Calculated properties

[revPBE] RuSi2 (Fm-3m), same cell size and shape as CoSi2: N(EF) = 0.705 states/eV per atom, C11 = 283.6 GPa, C12 = 328.8 GPa, C44 = -57.47 GPa
[r²SCAN+rVV10] ordered W0.4Mo0.6N (P-6m2) (remark: doubtful): N(EF) = 0.590 states/eV per atom
[GGA-PBE] Cr2ZrN3 (Immm): N(EF) = 0.217 states/eV per atom, degree of spin polarisation around EF = -28.42 %, largest atomic spin magnetic moment = 2.564 Bohr magnetons
[r²SCAN+rVV10] MnS (P63/mmc), pressure: 6 GPa: N(EF) = 0.018 states/eV per atom, largest atomic spin magnetic moment = 3.960 Bohr magnetons; vs observed: MnS (α, Fm-3m) at ambient pressure: ordered moment = 5 μB (for Mn, 4.2 K)